formula & space group & functional & density of states within about 0.2 eV of the Fermi level [states/eV per atom] \\
\hline
Mg$_4$NiPd$_2$Ag & R$\bar{3}$m & r²SCAN & 0.414 \\
WPd6Ga & P4/mmm & HSE & 0.366 \\